DFT results

PbNd3MgSb3O14 (space group R-3m) | r2SCAN meta-GGA | shear modulus: 87 GPa | Young modulus: 221 GPa
K2Cr3Hf4Si3O24 (space group C2) | PBE0 | calculated Eg (direct): 3.90 eV | ρ_calc: 4.09 g/cm^3 | ΔE vs. competing phases: 66 meV per atom
NbO2 (niobium dioxide) (space group P2_1/c), (011) surface | r2SCAN meta-GGA | surface energy per unit area: 1.12 J/m²
NiO2 (nickel dioxide) (space group Fd-3m), temperature: 300, mass of: O, mass: 32.0 | Boltzmann equation in r²SCAN+U, with O's mass set to 32 | coherence fraction κC/κL at room temperature (r2SCAN+U, BTE, one element's mass changed): 1.00 % | relative contribution of four-phonon processes to the scattering of heat-carrying modes at room temperature, from the r²SCAN+U Boltzmann transport equation with the atomic mass of one element modified: 2.0 % | phonon MFP at 50% κL accumulation at room temperature from the r2SCAN+U BTE with the atomic mass of one element modified: 141.0 nm | κ_lat(300 K) along the a axis from the BTE with r2SCAN+U force constants and mass substitution on one element: 62.78 W/m-K | b-axis lattice thermal conductivity κl at room temperature from Boltzmann transport theory in r2SCAN+U, with one element assigned a different mass: 62.78 W/m-K | c-axis lattice thermal conductivity at room temperature from the Boltzmann transport equation in r2SCAN+U with the atomic mass of one element modified: 62.78 W/m-K
BaAgScTe3 (space group Pnma), temperature: 300 | r2SCAN meta-GGA | lattice thermal conductivity along the most conductive direction at room temperature (BTE, r2SCAN): 1.60 W/m-K | average LTC at room temperature excluding isotope scattering, from r2SCAN Boltzmann transport calculations: 1.03 W/m-K | four-phonon contribution to the total scattering rate of heat-carrying phonons at room temperature (BTE, r2SCAN): 8.8 % | phonon mean free path at 50% cumulative lattice thermal conductivity at room temperature (BTE, r2SCAN): 21.7 nm | lattice thermal conductivity along the a axis at room temperature from the Boltzmann transport equation with r2SCAN: 0.67 W/m-K | κph(300 K) parallel to b from the Peierls–Boltzmann equation at the r²SCAN level: 1.60 W/m-K
KLuPt2 (space group R-3m) | r²SCAN+rVV10 | bulk modulus K: 31 GPa
Cs2K2PdPtC4 (space group P41212) | HSE06 hybrid DFT | calculated band-gap energy: 2.13 eV
CsTi6Ge6Te6 (space group Fmmm) | r2SCAN meta-GGA | mean atomic volume: 26.8 Å³ per atom
K2MnV2O7 (space group P-421m), temperature: 300 | r²SCAN+rVV10 | four-phonon contribution to the total scattering rate of heat-carrying phonons at room temperature (BTE, r2SCAN): 29.1 % | phonon mean free path at 50% cumulative lattice thermal conductivity at room temperature (BTE, r2SCAN): 5.1 nm
YSi8O (space group R-3m), temperature: 300 | r2SCAN meta-GGA | r2SCAN BTE lattice thermal conductivity along c at room temperature: 13.91 W/m-K
TlDySe2 (space group R-3m) | PBEsol, with the gap widened to HSE06's (remark: 4f levels left out) | electronic dielectric constant with a scissor shift to the HSE06 band gap: 7.6 | static dielectric constant with the band gap corrected to the HSE06 value: 25.4
AlNb3O6 (space group P6_322) | HSE06 hybrid DFT | high-frequency dielectric constant ε∞: 8.60 | frequency of the lowest Γ-point optical mode: 93 cm-1 | highest zone-centre phonon wavenumber with the longitudinal-optical (LO) correction: 767 cm-1
RbCuCdTe2 (space group Pnma), (001) surface | r²SCAN+rVV10 | surface energy per unit area: 0.38 J/m²
Ni2GaO4 (space group Imma), (013) surface | r2SCAN meta-GGA | surface energy per unit area: 1.35 J/m²
Mo2CCl2 (space group P-3m1), (0001) surface | r²SCAN+rVV10 | IP: 4.79 eV
Na3Mg5V2O7F3 (space group P4/mmm), temperature: 300 | Boltzmann equation in PET-OMat, on a structure that the potential relaxed and DFT didn't | average κL at room temperature (MLIP, BTE): 7.42 W/m-K | lattice thermal conductivity along the most conductive direction at room temperature from the Boltzmann transport equation with a machine-learned potential: 9.49 W/m-K | lattice thermal conductivity along the least conductive direction at room temperature (BTE, machine-learned potential): 3.29 W/m-K | MLIP-based Boltzmann-transport lattice thermal conductivity anisotropy (highest/lowest direction) at room temperature: 2.88 | mean lattice contribution to the thermal conductivity at room temperature with all elements monoisotopic (Boltzmann equation, machine-learnt potential): 7.51 W/m-K | average fractional linewidth Γ/ω at room temperature from the phonon BTE with an ML potential: 3.67 %